compound & case & functional & remark & infrared intensity gained (per cell, as that of one line of the same height) [km/mol] \\
\hline
β-Si$_3$N$_4$(0001) with 6.0 NH$_2$/nm² and 6.0 NH/nm² & gain peak (mostly the bend of NH bonded to two Si) in the infrared difference spectrum (after less before, reacting groups only, field normal to the surface, 20 cm-1 line width) of the step N-H* + HfI4 → N-HfI3* + HI, 1.5 nm² per periodic cell & r²SCAN+rVV10 & not checked against measurements; the product may have lower forms & 21 \\